{"compound": "ordered Si0.5Ge0.5", "space_group": "Amm2", "system": "biaxially strained by +1.2% in the (100) plane", "method": "GGA-PBE", "maximum distance from Si to its first-shell neighbors [angstrom]": 2.467, "strain perpendicular to the (100) plane [%]": -0.498}
{"compound": "alpha-dimagnesium silicate", "system": "-1.6% uniaxial strain parallel to [100]", "method": "r²SCAN", "maximum distance from Si to its first-shell neighbors [angstrom]": 1.656, "⟨ε⊥⟩ [%]": 0.338}